First-principles data

r2SCAN+rVV10 predicts that the etch step (*Si)(*SiH)2SiH + H2(g) → (*Si)(*SiH)SiH2 + *SiH2 (H2 breaking the Si-Si chain bond) on Si(110), with one H on each top Si atom (1.25 nm² cell) has a Si-H distance at the transition state (a bond that the reaction forms, shorter of two) of 1.67 Å, a Si-H distance at the transition state (a bond that the reaction forms, longer of two) of 1.78 Å, a H-H distance at the transition state (a bond that the reaction breaks) of 1.12 Å, a Si-Si distance at the transition state (a bond that the reaction breaks) of 2.82 Å and a lower bound on the transition state's imaginary frequency of 1330 cm-1.